First-principles data

Task: estimate the DD-PBE0 on HSE06 geometries result for Sn on Ga's site next to a vacancy of Zn in InGaZnO4 (P2/m) (Ga and Zn ordered in rows, charge 0, spin 1/2, about C1 symmetry, nucleus: In with 6 O at 2.13 to 2.21 Å, 2.2 Å from the atom with the most spin) (remark: this charge is never the stable one).
Answer: CQ(¹¹⁵In) 145 MHz and ∫(ρ↑ − ρ↓) dV over the atom's Voronoi cell -0.006 electrons